Simulation summary

Task: estimate the DFT-r2SCAN result for the Heᵢ defect in wurtzite aluminum nitride (space group P6₃mc) (in the energetically most favorable arrangement on its migration route) (remark: not checked against measurements).
Answer: lowest principal value of the elastic dipole (positive if it expands the crystal) (charge 0) 3.6 eV, middle principal value of the elastic dipole (positive if it expands the crystal) (charge 0) 4.4 eV and highest principal value of the elastic dipole (positive if it expands the crystal) (charge 0) 4.4 eV